{"compound": "a regular Si-Si bond with added O near the interface of SiO2 on relaxed Si0.25Ge0.75(001)", "system": "0.7 Å into the Si0.25Ge0.75 from interface 2", "method": "DFT-r2SCAN", "remark": "one site in one model; not checked against measurements", "E_bind of O (isolated-atom reference, positive = stable against loss of the atom), same charge 0 with and without the atom [eV]": 7.11, "energy gain upon attaching an isolated oxygen atom with the electron chemical potential at the VBM of Si0.25Ge0.75 [eV]": 7.11, "O binding energy relative to the gas-phase atom (positive when bound, EF midway between the VBM and CBM of Si0.25Ge0.75) [eV]": 7.11, "E_bind(O) (isolated-atom reference, exothermic positive, EF = E_CBM of Si0.25Ge0.75) [eV]": 7.11}